Computed values

orthorhombic ZrSnO₄ [Pca2₁]; Boltzmann equation in r²SCAN; fraction of the phonon thermal conductivity carried by interband tunneling at 300 K (r2SCAN BTE): 5.96 %; max-to-min anisotropy ratio of the phonon thermal conductivity at 300 K from r²SCAN BTE calculations: 1.30; lattice thermal conductivity along the least conductive direction at 300 K (BTE, r2SCAN): 7.90 W/m-K; average frequency-normalised phonon linewidth at 300 K (Boltzmann transport, r2SCAN): 1.32 %; mean phonon thermal conductivity at 300 K calculated with the r2SCAN functional: 9.4 W/m-K
orthorhombic NiAl₃ [Pnma]; DFT-r2SCAN; spectral bandwidth of optical hyperbolicity: 0.00 eV; CIELAB chroma C*_ab: 4; CIE L*: 81; a* value: 3; b* color value (+ yellow, − blue): -3; minimum principal-axis plasma energy ħω_p,min: 4.67 eV
monoclinic BiHfSbO₄S [P2₁/c]; r²SCAN+rVV10, averaged at 300 K; mean hole effective mass m_h*: 1.08 m_0
orthorhombic Cd₂InAsS₂ [Pmn2₁], (010) face; DFT-r2SCAN; surface formation energy: 0.4 J/m^2
rhombohedral Na₂YScS₄ [R3̄m], gap: HSE06, wavelength: 193, period: 100, width: 30, height: 150; an index that was given by hand (remark: with an index that was given by hand); wire-grid polarization extinction ratio (PER) at 193 nm: 62.4 dB; transmittance of the wire-grid polarizer at 193 nm: 28 %; index of refraction of the film at 193 nm: 2.22; extinction coefficient k of the film at 193 nm: 1.17
orthorhombic Ba₂MgP₂ [Pnma]; DFT-r2SCAN; magnetization M: 0.0 μB/atom
α-TeO₂, element: O; harmonic phonons in HSE06 (as a correction to r²SCAN's); 1D u_rms (O, 0 K, HSE06): 0.0633 Å; 1D u_rms (O, 298 K, HSE06): 0.116 Å
tetragonal TiNi₄Be₈ [I4/mmm]; DFT-r2SCAN; cell volume per atom: 9 Å³/atom
orthorhombic LiAl₄ [Cmmm]; DFT-r2SCAN; spectral bandwidth of optical hyperbolicity: 0.00 eV; CIELAB chroma C*_ab: 3; CIE L*: 91; a* value: -2; b* color value (+ yellow, − blue): -3; minimum principal-axis plasma energy ħω_p,min: 7.50 eV
monoclinic HgBiSb [Cm]; r²SCAN+rVV10; crystallographic density D_x: 9.71 g/cm3; energy relative to competing phases: 57 meV per atom; crystal binding energy relative to isolated atoms: 1.96 eV/atom; D(E_F): 0.29 per eV per atom
orthorhombic Li₃NbO₄ [Pmn2₁], element: Li; harmonic phonons in HSE06 (as a correction to r²SCAN's); lowest zone-center optical phonon frequency (HSE06, imaginary shown as negative): 119 1/cm; highest Γ-point phonon frequency without LO-TO splitting (HSE06): 845 1/cm; HSE06-calculated lowest vibrational frequency among modes that double the unit cell (negative for an unstable mode): 77 1/cm; minimum phonon frequency ω_min from the HSE06 hybrid functional (negative if imaginary, otherwise 0): 0 1/cm; upper limit of the phonon spectrum calculated with HSE06: 875 1/cm; mean phonon wavenumber at the HSE06 level: 403 1/cm
tetragonal Ca₄DyO₅ [I4/m]; DFT-r2SCAN; B_0: 127 GPa
trigonal LaSnSbO₆ [P312], temperature: 300, grain: 20; Boltzmann equation in r²SCAN; orientation-averaged phonon thermal conductivity at 300 K from r²SCAN Boltzmann transport calculations: 8.42 W/m-K; lattice thermal conductivity along the least conductive direction at 300 K (BTE, r2SCAN): 6.58 W/m-K; max-to-min anisotropy ratio of the phonon thermal conductivity at 300 K from r²SCAN BTE calculations: 1.42; average frequency-normalised phonon linewidth at 300 K (Boltzmann transport, r2SCAN): 1.04 %; fraction of the phonon thermal conductivity carried by interband tunneling at 300 K (r2SCAN BTE): 2.26 %; r2SCAN orientationally averaged lattice thermal conductivity κ_lat for 20 nm grains at 300 K: 3.5 W/m-K
monoclinic PbGdFeTiO₆ [P2₁]; DFT-r2SCAN; crystallographic density D_x: 7.84 g/cm3; crystal binding energy relative to isolated atoms: 5.94 eV/atom
tetragonal Rh₂WO₆ [P4₂/mnm], temperature: 300; Boltzmann equation in PET-MAD, on a structure that the potential relaxed and DFT didn't; proportion of lattice thermal conductivity due to interband phonon tunnelling at 300 K (Boltzmann transport, machine-learned interatomic potential): 2.00 %; 4-phonon scattering normalised by total scattering for heat-transporting modes at 300 K (phonon Boltzmann equation, MLFF): 4.0 %; MLIP-BTE mean free path Λ_50 at 50% thermal conductivity accumulation at 300 K: 85.9 nm; a-axis lattice thermal conductivity at 300 K (BTE, machine-learned potential): 23.43 W/m-K; κ_ph,b (300 K, MLIP + BTE): 23.43 W/m-K; phonon thermal conductivity along the c axis at 300 K from the BTE with an ML potential: 18.03 W/m-K
tetragonal HgGa₂SiAs₄ [I4̄]; DFT-HSE06; theoretical electronic band gap: 0.6 eV